DFT results

When a (010)-oriented surface of Al3AsSb2 (Imm2, no. 44) (6.4 Å slab) is calculated with rSCAN, the electron affinity (EA) is 5.02 eV.
We ran r2SCAN meta-GGA on Sc5AlN6 (P2/m, no. 10) and found that its volume per atom is 11.0 A^3/atom.